{"compound": "(101) surface of α-cristobalite SiO2 with 4.9 Q³ silanols/nm²", "system": "band of the rock of CH3 bonded to N (mixed with the antisymmetric N-C stretch of CH3 bonded to N; the 3rd highest in wavenumber of 3 such; one mode per cell) at the reacting site after the step Zn-O-H* + Hf(NMe2)4 → Zn-O-Hf(NMe2)3* + HNMe2 (earlier: ZnMe2 binds at O-H and loses Me as CH4, then H2O replaces the grafted group's Me with OH, releasing CH4), computational cell 1.6 nm² in area", "method": "rev-vdW-DF2", "remark": "not checked against measurements; the product may have lower forms", "infrared intensity (per cell, field normal to the surface) [km/mol]": 0.1}